DFT results

rVV10 run on HfPtS₃Se (space group Pm) (remark: doubtful) finished: CBM effective mass = 0.45 mₑ
MS-PBEl run on tungsten tetraboride(10-10) (space group P6₃/mmc), 10.2 Å film finished: N(E) within ~0.2 eV of EF = 0.225 states/eV per atom
PET-OMat-S (machine-learned potential) run on Na4LiI5 (space group Immm), (100) surface, 8.9 Å film finished: surface energy σ = 0.16 J/m^2
DFT (PBEsol) run on Ag3AsS4 (space group Pmn21), (100) surface, 11.6 Å film finished: surface energy σ = 0.32 J/m^2
MACE-MPA-0 (machine-learned potential) run on Ti₆CoS₂ (space group P-62m) (remark: without LO-TO splitting) finished: highest Γ-point phonon frequency = 263 cm-1
N12 run on La₂Rh₂Au(100) (space group P4/mbm), 11.1 Å film (remark: doubtful: it includes the strain energy of another functional's geometry) finished: surface energy σ = 1.20 J/m^2
r2SCAN meta-GGA run on Zr₂Ni₄ZnAl(10-10) (space group P-3m1), 7.0 Å film finished: surface energy σ = 2.45 J/m^2
DFT (PBEsol) run on Ni₂Co₈Pt (space group C2/m) finished: mean atomic volume = 10.9 A^3/atom